Computed values

bare NiSi(010), in the setting Pnma, whose b is the shortest axis, C atom (in C8H13Pt; bonded to 3 H and Pt; C-Pt 2.07 Å) of reacted Pt(MeCp)Me3 (split into C8H13Pt (on Si) and CH3 (on Si)), coverage 0.89 per nm² by PBEsol ΔSCF on r2SCAN+rVV10 geometries (remark: its lab check passed, but had no case like this; the thin slab distorts; the surface is metastable, as it has a lower form; other products may be lower) -> carbon 1s electron binding energy below the Fermi level after calibration against a single experimental peak 283.99 eV
(101) surface of α-cristobalite SiO2 with a single-silanol density of 4.9 nm⁻², C atom (bonded to 3 H and O; one of 3 alike) of intact adsorbed Al(OMe)3, coverage 0.61 per nm² by PBEsol ΔSCF on r2SCAN+rVV10 geometries (remark: its lab check passed, but had no case like this) -> C 1s BE (vs. E_vac of the adsorbate-free surface, one-point calibration to experiment) 291.74 eV